a single Si adatom on monolayer MoTe2 by transition-state theory on r2SCAN+rVV10 (remark: this method missed its lab check on barriers; functionals disagree on its spin) -> rate per path of hopping in the easiest direction (25 °C) 6.3e+09 s⁻¹, rate per path of hopping in the easiest direction (100 °C) 1.6e+10 s⁻¹
single P atom adsorbed on Cu(110) by transition-state theory on PBEsol with r2SCAN+rVV10's prefactor (remark: the same calculation in r2SCAN+rVV10 missed its lab check on barriers) -> rate per path of hopping in the easiest direction (25 °C) 420000 s⁻¹, rate per path of hopping in the easiest direction (100 °C) 1.1e+07 s⁻¹, rate per path of hopping in the easiest direction (250 °C) 4.4e+08 s⁻¹, rate per path of hopping in the easiest direction (400 °C) 3.4e+09 s⁻¹
lone Cu adatom on 3% biaxially compressed Ag(111) by transition-state theory on PBEsol with r2SCAN+rVV10's prefactor (remark: not checked against measurements; only a scale, as the barrier is under 3 kT) -> rate per path of hopping in the easiest direction (25 °C) 1.3e+11 s⁻¹, rate per path of hopping in the easiest direction (100 °C) 2.3e+11 s⁻¹, rate per path of hopping in the easiest direction (250 °C) 4.2e+11 s⁻¹, rate per path of hopping in the easiest direction (400 °C) 5.9e+11 s⁻¹
a single Fe adatom on monolayer h-BN by transition-state theory on rev-vdW-DF2 with r2SCAN+rVV10's prefactor (remark: the same calculation in r2SCAN+rVV10 missed its lab check on barriers; a closer site of lower spin may have been missed; only a scale, as the barrier is under 3 kT) -> rate per path of hopping in the easiest direction (25 °C) 4.8e+11 s⁻¹, rate per path of hopping in the easiest direction (100 °C) 6.1e+11 s⁻¹, rate per path of hopping in the easiest direction (250 °C) 8e+11 s⁻¹, rate per path of hopping in the easiest direction (400 °C) 9.2e+11 s⁻¹
isolated V adatom on Ru(0001) by transition-state theory on r2SCAN+rVV10 (remark: this method missed its lab check on barriers; the program warned about an electronic state) -> rate per path of hopping in the easiest direction (25 °C) 62000 s⁻¹, rate per path of hopping in the easiest direction (100 °C) 2.4e+06 s⁻¹, rate per path of hopping in the easiest direction (250 °C) 1.6e+08 s⁻¹, rate per path of hopping in the easiest direction (400 °C) 1.6e+09 s⁻¹
a single Au adatom on Ir(111) under 3% of biaxial compression by transition-state theory on r2SCAN+rVV10 (remark: not checked against measurements; only a scale, as the barrier is under 3 kT) -> rate per path of hopping in the easiest direction (400 °C) 9e+10 s⁻¹
one Cr atom adsorbed on O-covered TiN(111) (1 ML O at the positions of the next N plane) by transition-state theory on r2SCAN+rVV10 (remark: this method missed its lab check on barriers; an idealized termination) -> rate per path of hopping in the easiest direction (25 °C) 2.6e+09 s⁻¹, rate per path of hopping in the easiest direction (100 °C) 1e+10 s⁻¹, rate per path of hopping in the easiest direction (250 °C) 4.7e+10 s⁻¹
single Pt adatom on diamond(111) passivated by one H per top-layer C atom by transition-state theory on HSE06//r2SCAN+rVV10 (remark: the same calculation in r2SCAN+rVV10 missed its lab check on barriers; it has partly or wholly broken a bond of the surface; the prefactor is assumed, and may be tenfold off) -> rate per path of hopping in the easiest direction (25 °C) 5.1e-12 s⁻¹, rate per path of hopping in the easiest direction (100 °C) 4.4e-07 s⁻¹, rate per path of hopping in the easiest direction (250 °C) 0.20 s⁻¹, rate per path of hopping in the easiest direction (400 °C) 300 s⁻¹
single S adatom on clean NiAl(110) by transition-state theory on rev-vdW-DF2 with r2SCAN+rVV10's prefactor (remark: the same calculation in r2SCAN+rVV10 missed its lab check on barriers) -> rate per path of hopping in the easiest direction (25 °C) 3100 s⁻¹, rate per path of hopping in the easiest direction (100 °C) 210000 s⁻¹, rate per path of hopping in the easiest direction (250 °C) 2.5e+07 s⁻¹, rate per path of hopping in the easiest direction (400 °C) 3.6e+08 s⁻¹
single Y atom adsorbed on Pt(100) by transition-state theory on r2SCAN+rVV10 (remark: this method missed its lab check on barriers) -> rate per path of hopping in the easiest direction (25 °C) 0.0025 s⁻¹, rate per path of hopping in the easiest direction (100 °C) 2.6 s⁻¹, rate per path of hopping in the easiest direction (250 °C) 7100 s⁻¹, rate per path of hopping in the easiest direction (400 °C) 570000 s⁻¹
single adsorbed Ti atom on θ-TaN(0001) bearing a full NH layer at the next N positions by transition-state theory on rev-vdW-DF2 (remark: the same calculation in r2SCAN+rVV10 missed its lab check on barriers; it has partly or wholly broken a bond of the surface; an idealized termination) -> rate per path of hopping in the easiest direction (25 °C) 1.9e-15 s⁻¹, rate per path of hopping in the easiest direction (100 °C) 6.9e-10 s⁻¹, rate per path of hopping in the easiest direction (250 °C) 0.0015 s⁻¹, rate per path of hopping in the easiest direction (400 °C) 5.0 s⁻¹
a single W adatom on Ta(110) under 3% of biaxial tension by transition-state theory on RPBE with r2SCAN+rVV10's prefactor (remark: not checked against measurements) -> rate per path of hopping in the easiest direction (25 °C) 0.0032 s⁻¹, rate per path of hopping in the easiest direction (100 °C) 3.2 s⁻¹, rate per path of hopping in the easiest direction (250 °C) 8300 s⁻¹, rate per path of hopping in the easiest direction (400 °C) 650000 s⁻¹